First-principles data

r2SCAN predicts that LiF (space group Fm-3m) (in tension along [111], other stresses relaxed) has a relative change in volume ΔV/V0 under 1% tensile strain of 0.7 %, a relative change in volume ΔV/V0 under 2.5% tensile strain of 1.7 %, a relative change in volume ΔV/V0 under 5% tensile strain of 3.6 %, a relative change in volume ΔV/V0 under 7.5% tensile strain of 5.6 %, a relative change in volume ΔV/V0 under 10% tensile strain of 7.8 % and a relative change in volume ΔV/V0 under 12.5% tensile strain of 10.3 %.
PBEsol on rescaled r2SCAN geometries gives a free-standing 0.94 nm thick (112) film of Al3Hf (space group I4/mmm) (D022 structure, 4 atomic layers) (remark: this method missed its lab check on elements' work functions) a work function of 4.16 eV.
detailed balance with unit sticking on r2SCAN+rVV10//rev-vdW-DF2 predicts that SiBr3CH3 adsorbed on Si-terminated Mo5Si3(110) (remark: the same calculation in rev-vdW-DF2 missed its lab check on binding energies; an adsorbed state has a lower form, perhaps behind a barrier) has a log10 of the rate constant for desorption in s⁻¹ at 200 °C of 12.0, a log10 of the rate constant for desorption in s⁻¹ at 300 °C of 12.7 and a log10 of the rate constant for desorption in s⁻¹ at 400 °C of 13.3.
r2SCAN on r2SCAN+rVV10 geometries gives an O atom (in C4H10O3P; bonded to H and P; donating an H bond to O) of reacted BuPO3H2 (split into C4H10O3P (on Hf) and H (on O)) on amorphous HfO2 surface with OH at an areal density of 6.7 nm⁻² (coverage 0.42 per nm²) (remark: one small patch, and a learned potential made the glass; other products may be lower) a Bader charge on O in the ground state of -1.49 e, a Bader atomic charge q(O) in the core-hole final state, hole charge counted of -0.86 e and an adsorbate's uptake of Bader electrons in response to core ionisation (overstates the charge transfer) of 0.19.
r2SCAN ΔSCF on HSE06 geometries predicts that an O atom (bonded to 1 Zn at 2.01 Å and 3 In at 2.15 to 2.27 Å; 1.5 Å from the defect's centre; 3.4 Å into the amorphous In3GaZn2O8 from the interface) at an O vacancy (charge 0; 4.0 Å into the amorphous In3GaZn2O8 from the interface) in a stack of amorphous HfO2 on amorphous In3GaZn2O8 (remark: atoms' shifts narrowly missed their lab check; one small model of the interface; includes a wider rearrangement of the stack; atoms move off their sites; the defect has rebonded away from its first site) has an O 1s binding energy shift relative to the average inside the defect-free amorphous In3GaZn2O8 of -0.14 eV.
r2SCAN+rVV10 gives a gain peak (mostly the Si-H stretch of SiH bonded to three Si) in the infrared difference spectrum (after less before, reacting groups only, field normal to the surface, 20 cm-1 line width) of the step SnH4(g) → SnH3* + H* (at two bonded surface atoms (bare Si and bare Si)) on otherwise H-covered Si(110) (1.3 nm² cell) (remark: the product may have lower forms) a harmonic wavenumber of 2162 cm^-1.
transition-state theory with Eckart tunneling on PW6B95-D3(BJ)//ωB97X-D3(BJ) gives the gas-phase reaction Hf(CH3O)(MeCp)2(CH3) + cyclo[NHSiH2NHSiH2] → Hf(NHSiH2NHSiH2(cyclo[C(CH3)CHCHCHCH]))(CH3O)(MeCp)(CH3) (second reactant: a molecular model of a silazane ring of two Si; surface modeled: silicon nitride) (remark: not checked against measurements; another of the model's groups binds in the highest saddle, which may lie too low; a structure keeps a stray imaginary mode; part of the path wasn't followed, so the barrier may be higher) a decadic logarithm of the reaction rate constant in cm³ per molecule per second at 100 °C in the high-pressure limit of -27.9, a decadic logarithm of the reaction rate constant in cm³ per molecule per second at 200 °C in the high-pressure limit of -25.4, a decadic logarithm of the reaction rate constant in cm³ per molecule per second at 300 °C in the high-pressure limit of -23.8 and a decadic logarithm of the reaction rate constant in cm³ per molecule per second at 400 °C in the high-pressure limit of -22.7.
r2SCAN gives a Zn atom (bonded to 4 O; 3.35 Å from the defect) at an O vacancy (charge +2; the missing O was bonded to 1 In and 3 Zn; nearest metals Zn at 2.0 Å, Zn at 2.1 Å, Zn at 2.5 Å, In at 2.8 Å and In at 2.9 Å) in amorphous In-Zn oxide (In:Zn = 1:2) (remark: not checked against measurements; a learned potential made the glass; includes a lasting rearrangement of the glass; without the cell's charged background, about 0.2 eV higher per unit of positive charge; with the core hole its sign may differ) a Zn 1s binding energy shift without final-state effects, relative to the Zn average in the defect-free film of -0.02 eV and a ΔEB(Zn 1s, initial state) with respect to the same site in the defect-free cell of 0.14 eV.
r2SCAN+rVV10 gives one adsorbed Al atom at a B-type step (triangular microfacet) of Al(111) with an alternating Al–Ag step edge (remark: this method missed its lab check on metal adatoms; the adatom is metastable, as it's lower once it enters or rearranges the surface; the added element's arrangement is assumed) an adsorption energy at the step foot, relative to the free atom (negative = bound) of -3.369 eV.
rev-vdW-DF2 gives an ordered monolayer of the phosphonic acid C12H27O3P (R-PO(OH)2 → RPO3H* + ½ H2, R = dodecyl) on bare Ti(0001) (4.49 molecules per nm², 1 per cell) (remark: r2SCAN+rVV10's magnetism here may be an artefact; without spin, though the layer may be magnetic) a n(gauche) for the tail bonds of 0 per cell, an average number of bonds to the surface of 4 per molecule and a mean d(O_mol–Ti_surf) of 2.18 Å.
RPBE-D3//r2SCAN+rVV10 gives AlEt3 adsorbed on fluorinated anatase TiO2(101), with 5.2 terminal F and 5.2 bridging F per nm² (coverage 0.86 per nm², reacted: split into AlC2H5 (on F) and C4H10 (unbound), 2 Al-C bonds opened and 1 C-C bond formed) (remark: not checked against measurements; electrons probably enter the slab's conduction band, so it's sensitive to the cell and method; counts from the monomer, though the vapour can be largely dimers; other products may be lower) an adsorption energy with surface reaction, referenced to the gas-phase molecule (exothermic negative) of -4.13 eV.
PBEsol on HSE06 geometries predicts that a F_O-P_Si pair in zircon-type ZrSiO4 (charge -1, spin 1/2, about C1 symmetry, nucleus: Zr with 1 F at 2.10 Å and 7 O at 2.17 to 2.33 Å, 3.47 Å from the atom with the most spin) (remark: hardly checked against measurements for such a metal; this charge is never the stable one; the orbital term is left out, and may be large; the isotropic part lacks core polarization) has a ⁹¹Zr anisotropic hyperfine coupling constant b (A∥ = a + 2b) of -9.36 MHz.
ωB97M-V//ωB97X-D3(BJ) gives gaseous P(OH)(OiPr)2 (name: hydroxydiisopropoxyphosphine) an O 2p character of the orbital vacated on vertical ionization of 42 %, a P 3p character of the orbital vacated on vertical ionization of 28 %, a P 3s character of the orbital vacated on vertical ionization of 19 %, a H 1s character of the orbital vacated on vertical ionization of 5 % and a root-mean-square radius of the orbital emptied on vertical ionisation of 1.7 Å.
RPBE//rev-vdW-DF2 gives the reaction Rh(acac)(cod)* → Rh(CH3C(O)CHC(CH2)O)(cod)* + H* on Rh(111) precovered with 23.5 B per nm² (1.57 nm² cell, acac: acetylacetonate, cod: 1,5-cyclooctadiene) (remark: the surface itself rearranges; an adsorbed state may be short-lived; the layer has a lower arrangement that the search missed; the search may have missed a lower arrangement of the layer) an ETS − EIS, with the adsorbed reactant as initial state of 1.38 eV.
PBEsol at r2SCAN's lattice gives a F_Te-V_Cd pair in CdTe (charge +1, Cs symmetry) (remark: the structure may be metastable in r2SCAN) an average distance between the defect F and its 2 neighbouring Cd atoms in a supercell of 64 lattice sites sampled at a single k-point of 2.196 Å.
HSE06-D3(BJ)//r2SCAN+rVV10 gives the reaction GeH3SiH3(g) → GeH3* + SiH3* (dissociative adsorption) at two bonded surface atoms (bare Ge and bare Ge) on H-terminated Ge(110) except at the reaction site (1.36 nm² cell) (remark: r2SCAN+rVV10 missed its lab check on barriers; a lower path may exist; other bonds change too; the product isn't quite the equation's) a reverse barrier height Eb,rev of 0.71 eV.
RPBE on r2SCAN geometries predicts that substitutional Ta on the Ir site in amorphous Ir45Ta55 (mean over sites) (remark: the same calculation in r2SCAN missed its lab check; a learned potential made the glass; some hops end in hardly any well; only 1 site gave a value; sites were chosen for an easy hop of the host's atom) has a vacancy-assisted diffusion activation energy measured from the Ir self-diffusion value (difference of migration barriers, less the binding to the vacancy) of -0.33 eV.
HSE06 on r2SCAN geometries predicts that an O atom (bonded to 2 In and 2 Zn; 3.32 Å from the defect) at interstitial H (charge -1; as a hydroxyl; nearest metals Zn at 2.3 Å, Zn at 2.4 Å, Zn at 2.4 Å, In at 2.7 Å and Zn at 2.8 Å) in indium zinc oxide (amorphous, 1 In per 3 Zn) (remark: such values missed their lab check; a learned potential made the glass; it may ionize in a larger cell; metals trap two of the electrons, and in HSE06 such forms are almost never as stable as charge +1; includes a lasting rearrangement of the glass) has an electric quadrupole coupling constant C_Q of the O-17 nucleus of 2.46 MHz.
ωB97X-D3(BJ) predicts that the reactant complex of the gas-phase protolysis TaHCp2(OH)2 + H2O → TaCp2(OH)3 + H2 (singlet) has a molar entropy at 298 K and 1 bar referenced to the isolated reactants of -135.9 J/(mol K) and a Hirshfeld partial charge summed over the first reactant's atoms of 0.07 e.
PBE0-D3(BJ)/SMD//B3LYP-D4 predicts that the aqueous cleavage of the Si-Si bond of Si(SiH3)(SnH3)(OH)-SiH3 (a cluster model of SiGeSn) by HF2⁻ (3 further explicit waters, etchant at 1 mol/L, associative path) (remark: this method missed its lab check; no saddle was found, so a constrained structure stands in for it) has a Gibbs energy change from the separated reactants to transition state 2 (Si–Si bond scission) at 25 °C of 73.9 kJ/mol.
PBE0-D3(BJ) on r2SCAN+rVV10 geometries predicts that one NH3 molecule in borosilicate glass with four B to 15 Si (modelled as Si30B8O72) (at one cell's bottleneck, in a ring of 7 Si, 1 B and 8 O atoms, centred 2.19 Å from the nearest atom of the undisturbed glass, closest contact H to O 2.04 Å) (remark: not checked against measurements; the glass is a bond-switching model; a lower path may be missing) has a permeation energy barrier ΔE_perm (top of the easiest pathway through the glass, with the free gas as zero) of 0.88 eV and a percolation barrier for diffusion through the glass, measured from the deepest site of 1.95 eV.
HSE06 predicts that In substituting for As near the interface between HfO2 and In-terminated InAs(001) (8.2 Å into the InAs from interface 1, the upper cation-terminated (001) face of InAs against HfO2, at a site bonded to 4 In) (remark: one site in one model; this method missed its lab check; includes rebonding) has a position of the vertical +1 → 0 level above the top of the valence band of InAs of 0.49 eV, a Franck-Condon shift in the final state of the +1 → 0 charge transition of 0.26 eV, a position of the vertical 0 → +1 level above the top of the valence band of InAs of -0.03 eV, a Franck-Condon shift in the final state of the 0 → +1 charge transition of 0.26 eV and an offset ΔQ of the potential energy minima in the configuration coordinate diagram, +1/0 of 5.3 amu^½ Å.
r2SCAN gives the point defect Ti_Mg in MgO (net spin 1 μB at charge +1 and 2 μB at charge 0) (remark: such energies were too low in their lab check) a vertical photoluminescence energy for electron capture at charge +1 of 0.21 eV, an E_abs for electron photoemission to the conduction band from q = 0 (vertical) of 2.71 eV, a vertical emission energy for radiative hole capture at charge state 0 of 2.98 eV and a vertical photoionization energy for hole emission from charge state +1 of 5.48 eV.
PBEsol gives one adsorbed rhodium atom at a step with a triangular microfacet (B type) on the (111) surface of palladium (remark: the same calculation in r2SCAN+rVV10 missed its lab check on metal adatoms; the program warned about an electronic state; one such structure, met by chance) an Ead from the free atom, after surface incorporation or rearrangement of -5.689 eV.
ωB97X-D3(BJ) gives the transition state of the gas-phase protolysis Rh(hfac)(CO)2 + CH3CH(CH3)OH → Rh(CH3CH(CH3)O)(CO)2 + Hhfac (singlet path; Hhfac: hexafluoroacetylacetone (enol), hfac: hexafluoroacetylacetonate) a length of the breaking Rh–O bond of 2.94 Å, a Mayer bond order of the scissile rhodium–oxygen bond of 0.03, a length of the breaking H–O bond of 1.02 Å, a Mayer bond order of the scissile hydrogen–oxygen bond of 0.76, a d(Rh–O) of the forming bond of 2.05 Å and a Rh–O Mayer bond order (forming bond) of 0.38.
r2SCAN gives an ordered alloy formed by replacing 1 out of every 16 Cu atoms with Au in Cu (space group Fm-3m, no. 225) (neutral Cu15Au cell of symmetry Im-3m, in tension along [110], other stresses relaxed) an interatomic distance for the most elongated Cu–Cu neighbor pair under 8.8% tensile strain of 2.789 Å and an interatomic distance for the most elongated Cu–Cu neighbor pair under 10% tensile strain of 2.831 Å.
r2SCAN gives the point defect Ta_i in IrO2 (space group P42/mnm, no. 136) (remark: not checked against measurements) a heat of solution of Ta from bulk tantalum of -0.24 eV.
HSE06 predicts that an O vacancy with added H near the interface of amorphous HfO2 on amorphous Al2O3 (0.9 Å into the amorphous Al2O3 from interface 1) (remark: one site in one model) has a net magnetic moment (spin only) in charge state -1 of 0.00 μ_B, a minimum bond length at the H atom (H–Al bond), charge state -1 of 1.796 Å and an atomic charge of H in the intrinsic atomic orbital basis, charge state -1 of -0.27 e.
DD-PBE0 on HSE06 geometries gives the point defect Mn_Zr in monoclinic ZrO2 (charge -2, spin 5/2, about C1 symmetry, nucleus: O with 3 Zr at 2.10 to 2.19 Å and 1 Mn at 2.45 Å, 2.45 Å from the atom with the most spin) a Fermi contact hyperfine coupling a_iso of ¹⁷O of -4.81 MHz, an axial component of the ¹⁷O hyperfine tensor, (A∥ − A_iso)/2 of -1.06 MHz, a ¹⁷O quadrupolar coupling constant CQ of 1.40 MHz and a net spin within the atom's Voronoi cell of 0.030 electrons.
optB88-vdW//rev-vdW-DF2 predicts that the reaction Si3H8* → SiH3SiH2* + SiH3* on Si-terminated TaSi2(10-12) precovered with 11.8 Si per nm² (1.53 nm² cell) (remark: the same calculation in rev-vdW-DF2 missed its lab check on clean surfaces' barriers) has an ETS − EIS, with the adsorbed reactant as initial state of 1.15 eV, a reverse activation energy relative to the separately adsorbed products of 2.41 eV and a transition-state energy relative to the gas-phase reactant of 0.38 eV.
r2SCAN gives a Ga atom (neighbours O at 1.83, 1.83, 1.83 and 1.93 Å; nearest metal Ga at 2.90 Å; 2.41 Å from the defect) at interstitial H (charge +1; as a hydroxyl; nearest metals Ga at 2.4 Å, Zn at 2.5 Å, Ga at 2.7 Å, Zn at 2.8 Å and In at 2.9 Å) in amorphous mixed oxide of indium, gallium and zinc in the atomic proportions 1:1:2 (remark: such values missed their lab check; a learned potential made the glass) a C_Q(⁷¹Ga) of 18.1 MHz and a η (EFG) of 0.34.
r2SCAN gives an O atom (bonded to 1 In, 1 Ga and 2 Zn; 3.85 Å from the defect) at interstitial H (charge +1; as a hydroxyl; nearest metals Ga at 2.4 Å, Zn at 2.5 Å, In at 2.9 Å, Zn at 3.0 Å and Ga at 3.3 Å) in amorphous phase of InGaZnO4 (3 K/ps quench) (remark: not checked against measurements; a learned potential made the glass; without the cell's charged background, about 0.2 eV higher per unit of positive charge; with the core hole its sign may differ) an O 1s binding energy shift without final-state effects, relative to the O average in the defect-free film of 0.11 eV and a ΔEB(O 1s, initial state) with respect to the same site in the defect-free cell of 0.25 eV.